formula; space group; functional; CIELAB lightness L*; CIE a*; yellowness (b*); metric chroma C*_ab
Sc3MgZn4; I4/mmm, no. 139; DFT-r2SCAN; 74; 0.00; -3; 3
TiNb12In3; Pmmm, no. 47; DFT-r2SCAN; 81; 0.00; 3; 3
Y6PdAu5; Cmmm, no. 65; DFT-r2SCAN; 68; 10; 15; 17
Ag5In6; C2/m, no. 12; DFT-r2SCAN; 92; 2; 1; 2
Mg3Pt4Cu; P4/mmm, no. 123; DFT-r2SCAN; 81; -1; 1; 1
Tm2NiAs2; P63/mmc, no. 194; DFT-r2SCAN; 70; -2; 1; 2
Sc4GeC2As; P-6m2, no. 187; DFT-r2SCAN; 79; -4; 7; 9
TaCo2Cu; P4/mmm; DFT-r2SCAN; 82; 1; -1; 1
Zn12InGa7; R-3m, no. 166; DFT-r2SCAN; 95; 0.00; 0.00; 1
Ba2Au5Zn5; Amm2; DFT-r2SCAN; 82; 0.00; 6; 6
Y2PdAg; Fm-3m, no. 225; DFT-r2SCAN; 72; -1; 21; 21
Ba6Cd2In; Fmmm, no. 69; DFT-r2SCAN; 78; 2; 12; 12
Ir2Al8Si; C2/m; DFT-r2SCAN; 78; -1; -3; 3
La2ScNi3Ge4; P-4m2, no. 115; DFT-r2SCAN; 73; 1; 0.00; 1
YTaFe; P4/nmm, no. 129; DFT-r2SCAN; 76; -1; -1; 1
Ta3AlC2 MAX phase; -; DFT-r2SCAN; 82; -3; 3; 5